crystal	space group	system	theory	mean electron mass [m_e]
SnCdO2	P4mm	-	vdW-DF	0.60
Sn3SeO6	P-1	+1.6% biaxial strain in the (001) plane, other dimensions held	rev-vdW-DF2	0.67